Compound  Space group  Case  Functional  Remark  Result
cubic RhAl (rhodium aluminide)  Pm-3m  unsupported Ø 1.33 nm nanowire with [111] axial orientation, made, 54-atom Al27Rh27 repeat unit  PBEsol on rescaled r2SCAN geometries  -  density of states at the Fermi level 0.490 states/(eV atom)
orthorhombic TiSi2 (titanium disilicide)  Fddd  random distribution of B on the Si sublattice, c = 6.2/100 per lattice site, or 9% relative to Si sites only  GGA-PBEsol  -  density of states at the Fermi level 0.42 states/(eV atom)
tetragonal MoSi2 (moly disilicide)  I4/mmm  free-standing (001) nanofilm (thickness 0.78 nm), 6 atomic layers thick, terminated on each side by Si 1.29 Å above the next Mo plane before relaxation, ordered top-side N adsorption at 9.7×10¹⁴ atoms/cm²  r2SCAN meta-GGA  -  density of states at the Fermi level (per atom of the conductor) 0.523 states/(eV atom)
cubic CoAl (cobalt monoaluminide)  Pm-3m  unsupported Ø 1.27 nm nanowire with [100] axial orientation, made, 32-atom Al16Co16 repeat unit  RPBE on rescaled PBEsol geometries  -  density of states at the Fermi level 0.625 states/(eV atom)
orthorhombic NiSi (nickel monosilicide)  Pnma  carbon atoms inserted at random interstitial positions, 12.0 defects/100 lattice sites, MLIP-chosen starting site  LDA on PBEsol geometries  the interstitials may not be on their most stable site; the lattice partly rebuilt itself on relaxing; a cell changed shape, which a film might not allow  density of states at the Fermi level 0.32 states/(eV atom)
TiAl  P4/mmm  randomly placed Al atoms on Ti sites, 2.9 per 100 lattice sites, or 6% of the Ti sites  LDA on PBEsol geometries  -  density of states at the Fermi level 0.80 states/(eV atom)
NbAs  I41md  free-standing 1.77 nm thick (001) film, 12 atomic layers, unlike faces with the top one Nb-terminated, with 8.3 F atoms/nm² adsorbed in an ordered layer on the top face  RPBE on rescaled r2SCAN geometries  -  density of states at the Fermi level (per atom of the conductor) 0.372 states/(eV atom)
IrAl  Pm-3m  randomly placed interstitial H atoms, 6.1 per 100 lattice sites  GGA-PBEsol  a cell changed shape, which a film might not allow; not fully relaxed  density of states at the Fermi level 0.27 states/(eV atom)
cubic Ir (iridium)  Fm-3m  free-standing (110) nanofilm (thickness 0.68 nm), 5 ML thick  RPBE on rescaled r2SCAN geometries  functionals differ widely on its moments  density of states at the Fermi level 1.80 states/(eV atom)
cubic NiAl (nickel monoaluminide)  Pm-3m  unsupported Ø 1.49 nm nanowire with [111] axial orientation, made, 74-atom Al37Ni37 repeat unit  r2SCAN meta-GGA  -  density of states at the Fermi level 0.572 states/(eV atom)
cubic ZrN (zirconium(III) nitride)  Fm-3m  random distribution of C on the N sublattice, c = 12.0/100 per lattice site, or 24% relative to N sites only  GGA-PBEsol  -  density of states at the Fermi level 0.30 states/(eV atom)
CoSi  P213  randomly placed interstitial H atoms, 6.2 per 100 lattice sites  r2SCAN on PBEsol geometries  -  density of states at the Fermi level 0.25 states/(eV atom)
cubic RuAl (ruthenium monoaluminide)  Pm-3m  free-standing (110) nanofilm (thickness 0.63 nm), 3 ML thick  RPBE on rescaled r2SCAN geometries  -  density of states at the Fermi level 0.961 states/(eV atom)
Al5W  P6322  randomly placed Al vacancies, 6.2 per 100 lattice sites, or 8% of the Al sites  LDA on PBEsol geometries  many defects may have changed form on relaxing  density of states at the Fermi level 0.38 states/(eV atom)
hexagonal intermetallic Al3Ir  P63/mmc  site-exchange disorder, long-range order parameter S = 0.75, with 1 fully ordered and 0 fully disordered  r2SCAN on PBEsol geometries  the perfect host distorts too; the lattice partly rebuilt itself on relaxing  density of states at the Fermi level 0.22 states/(eV atom); energy above the perfect crystal 0.142 eV/atom
cubic Cu (copper)  Fm-3m  free-standing (111) nanofilm (thickness 3.1 nm), 15-atomic-layer slab, ordered N adsorption on the top side at a coverage of 9 × 10¹⁴ atoms/cm²  r2SCAN meta-GGA  the adsorbed layer is unstable against desorbing as molecules  density of states at the Fermi level (per atom of the conductor) 0.301 states/(eV atom)
hexagonal Ru (elemental ruthenium)  P63/mmc  random distribution of Si on the Ru sublattice, 6.2 for every 100 atomic sites of the perfect crystal  LDA on PBEsol geometries  -  density of states at the Fermi level 0.80 states/(eV atom)
tetragonal CuAl2 (copper dialuminide)  I4/mcm  free-standing (100) nanofilm (thickness 0.8 nm), 8-layer slab, Al-terminated on both sides, outermost Al–Al interlayer spacing 1.09 Å before relaxation, ordered F adlayer on the top surface at 3.5 atoms/nm²  RPBE on rescaled r2SCAN geometries  -  density of states at the Fermi level (per atom of the conductor) 0.329 states/(eV atom)
PtAl  P213  free-standing 0.48 nm diameter [100] nanowire, 6 atoms per repeat, as Al3Pt3  PBEsol on rescaled r2SCAN geometries  partly reconstructed from the ideal cut  density of states at the Fermi level 0.374 states/(eV atom)
cubic Rh (elemental rhodium)  Fm-3m  unsupported Ø 0.64 nm nanowire with [100] axial orientation, made, 9 atoms in one repeat length  PBEsol + non-self-consistent spin-orbit coupling on rescaled r2SCAN geometries  functionals differ widely on its moments  density of states at the Fermi level 2.17 states/(eV atom)
Mo  Im-3m  free-standing 0.67 nm thick (110) film, 3 atomic layers  r2SCAN meta-GGA  -  density of states at the Fermi level 0.855 states/(eV atom)
Al3Sc  Pm-3m  free-standing 0.72 nm thick (110) film, 5 atomic layers, both faces Al-terminated, with 4.2 F atoms/nm² adsorbed in an ordered layer on the top face  PBEsol on rescaled r2SCAN geometries  -  density of states at the Fermi level (per atom of the conductor) 0.488 states/(eV atom)
cubic CoSi2 (cobalt disilicide)  Fm-3m  free-standing (111) nanofilm (thickness 3.07 nm), 30-atomic-layer slab, Si-terminated on both sides, unrelaxed spacing of 0.77 Å to the subsurface Co layer  r2SCAN meta-GGA  -  density of states at the Fermi level 0.405 states/(eV atom)
tetragonal TaP (tantalum monophosphide)  I41md  unsupported Ø 1.24 nm nanowire with [110] axial orientation, made, 36-atom Ta18P18 repeat unit  r2SCAN meta-GGA  partly reconstructed from the ideal cut  density of states at the Fermi level 0.414 states/(eV atom)